First-principles data

| crystal | system | functional | remark | result |
|---|---|---|---|---|
| polar o-ZrO₂ with 6.25% of the cations replaced by Y and 1.56% of the O sites left vacant as compensation | uniform switching with polar-spacer interchange, (111) film, ε_biax = -1%, one quasirandom Zr₃₀Y₂O₆₃ cell | r²SCAN+rVV10 | not checked against measurements | barrier height for polarization switching 34.2 meV per formula unit; energy of the switched state referenced to the as-built state, dopants staying on the same sites 17.9 meV per formula unit; Ps along c (ΔP/2) 49.8 μC/cm2; spontaneous polarization Ps perpendicular to the film plane 29.3 μC/cm2 |
| polar o-ZrO₂ with 3.12% of the cations replaced by Be and 1.56% of the O sites left vacant as compensation | all stresses relaxed to zero, one SQS model Zr₃₁BeO₆₃, homogeneous (not domain-wall) switching with polar and spacer layers swapped | r²SCAN | not checked against measurements | barrier height for polarization switching 25.3 meV per formula unit; energy of the switched state referenced to the as-built state, dopants staying on the same sites -5.4 meV per formula unit; Ps along c (ΔP/2) 44.6 μC/cm2 |
| Mg and Nb co-doped wurtzite GaN (25% and 12.5% of cation sites, respectively) | stress-free, single Ga₃₀Mg₁₂Nb₆N₄₈ special quasirandom structure, collective polarization reversal through the hexagonal-BN-like intermediate | r²SCAN+rVV10 | not checked against measurements | barrier height for polarization switching 206.4 meV per formula unit; energy of the switched state referenced to the as-built state, dopants staying on the same sites 1.4 meV per formula unit; Ps along c (ΔP/2) 125.1 μC/cm2 |
| wz-GaN with a cation-site Lu concentration of 4.17% | stress-free, single Ga₄₆Lu₂N₄₈ special quasirandom structure, collective polarization reversal through the hexagonal-BN-like intermediate | HSE06 on r²SCAN+rVV10 geometries | not checked against measurements | barrier height for polarization switching 455.7 meV per formula unit |
| polar orthorhombic (Pca21) HfO2 with Al on 6.25% of the cation sites and compensating vacancies on 1.56% of the O sites | (001) film at +1% biaxial strain, one quasi-random Hf30Al2O63 cell, uniform polarization reversal with oxygen crossing the cation planes, through Pbcm | r²SCAN+rVV10 | not checked against measurements | barrier height for polarization switching 168.8 meV per formula unit; energy of the switched state referenced to the as-built state, dopants staying on the same sites 13.4 meV per formula unit; Ps along c (ΔP/2) 73.9 μC/cm2 |
| hexagonal wurtzite ZnO | (0001) film, biaxial strain ε = 0%, lowest-lying unconstrained +P to −P path found, 48 f.u. | GGA-PBEsol | not checked against measurements | barrier height for polarization switching 61.4 meV per formula unit |
| polar orthorhombic (Pca21) ZrO2 with Y on 6.25% of the cation sites, Ti on 3.12% of the cation sites and compensating vacancies on 1.56% of the O sites | stress-free, one quasi-random Zr29Y2TiO63 cell, lowest unconstrained path found for polarization reversal in 32 formula units | LDA | not checked against measurements | barrier height for polarization switching 13.0 meV per formula unit |
| Sc-doped, O-deficient Pca2_1 HfO₂ with Sc on 6.25% of cation sites and O vacancies on 1.56% (charge-compensating) plus 1.56% (uncompensated) of the O sites | σ = 0, Hf₃₀Sc₂O₆₂ SQS (one configuration), lowest path found for P reversal of 32 f.u., no constraint on the path | LDA | not checked against measurements; a path that begins at a vacancy wasn't tried | barrier height for polarization switching 49.1 meV per formula unit |
| polar o-Hf₀.₅Zr₀.₅O₂ with 12.5% of the cations replaced by Ga and 3.12% of the O sites left vacant as compensation | σ = 0, Hf₁₄Zr₁₄Ga₄O₆₂ SQS (one configuration), lowest path found for P reversal of 32 f.u., no constraint on the path | r²SCAN+rVV10 | not checked against measurements | barrier height for polarization switching 64.1 meV per formula unit |
| wz-Al₀.₈₃Sc₀.₁₇N with a cation-site Lu concentration of 12.5% | σ = 0, Al₃₄Sc₈Lu₆N₄₈ SQS (one configuration), lowest path found for P reversal of 48 f.u., no constraint on the path | HSE06 on r²SCAN+rVV10 geometries | not checked against measurements | barrier height for polarization switching 52.2 meV per formula unit |
| Hf₀.₅Zr₀.₅O₂ in space group Pca2₁ (No. 29) | film orientation (111), -2% biaxial strain, single quasi-random Hf₁₆Zr₁₆O₆₄ supercell, lowest unconstrained path located for switching 32 formula units | GGA-PBEsol | not checked against measurements | barrier height for polarization switching 25.0 meV per formula unit |
| wurtzite-structure AlN with 12.5% cation-site occupancy by silicon and 4.17% charge-compensating metal-site vacancies | stress-free, single Al₄₀Si₆N₄₈ special quasirandom structure, collective polarization reversal through the hexagonal-BN-like intermediate | r²SCAN | not checked against measurements | barrier height for polarization switching 232.5 meV per formula unit; energy of the switched state referenced to the as-built state, dopants staying on the same sites 12.1 meV per formula unit; Ps along c (ΔP/2) 136.7 μC/cm2 |